{"formula": "PdNi7Fe4", "sg": "No. 2", "xc": "r²SCAN", "density of electronic states at εF [per eV per atom]": 0.72}
{"formula": "MgNi5Sb", "sg": "P4/mmm", "xc": "r²SCAN", "density of electronic states at εF [per eV per atom]": 0.62}